* potassium vanadium oxide (K2V3O8) (No. 100): r²SCAN, with HSE06's ε∞ maximum zone-center phonon frequency with LO-TO splitting 1051 cm⁻¹
* manganese metatitanate-II: r²SCAN+U, with HSE06's ε∞ maximum zone-center phonon frequency with LO-TO splitting 788 cm⁻¹, maximum principal refractive index n_max 2.33
* hafnium vanadium oxide (HfVO4) (No. 13): r²SCAN+U, with HSE06's ε∞ maximum zone-center phonon frequency with LO-TO splitting 849 cm⁻¹
* GdAlO3 perovskite (Pnma): r²SCAN, with HSE06's ε∞ maximum zone-center phonon frequency with LO-TO splitting 754 cm⁻¹, static birefringence 0.16
* iron oxide (Fe9O10) (No. 2): r²SCAN+U, with HSE06's ε∞ maximum zone-center phonon frequency with LO-TO splitting 596 cm⁻¹, maximum principal refractive index n_max 2.53
* SrMnTeO6 (No. 149): r²SCAN, with HSE06's ε∞ maximum zone-center phonon frequency with LO-TO splitting 730 cm⁻¹, static birefringence 0.83
* zinc manganese tantalum oxide (Zn2MnTa2O8) (No. 15): r²SCAN+U, with HSE06's ε∞ maximum zone-center phonon frequency with LO-TO splitting 849 cm⁻¹
* thallium manganese tin selenide (Tl2MnSnSe4) (No. 121): r²SCAN+rVV10, with PBEsol+U's ε∞ maximum zone-center phonon frequency with LO-TO splitting 253 cm⁻¹, maximum principal refractive index n_max 3.22
* Tl2V3O8 (P4bm): r²SCAN+U, with HSE06's ε∞ maximum zone-center phonon frequency with LO-TO splitting 1046 cm⁻¹, maximum principal refractive index n_max 1.99
* iron oxide (Fe15O16) (No. 1): r²SCAN+U, with HSE06's ε∞ maximum zone-center phonon frequency with LO-TO splitting 621 cm⁻¹, maximum principal refractive index n_max 2.50
* magnesium manganese telluride (MgMnTe2) (No. 115): r²SCAN, with PBEsol+U's ε∞ maximum zone-center phonon frequency with LO-TO splitting 287 cm⁻¹
* lithium nickel tungsten oxide (Li2NiW2O8) (No. 2): r²SCAN+U, with HSE06's ε∞ maximum zone-center phonon frequency with LO-TO splitting 969 cm⁻¹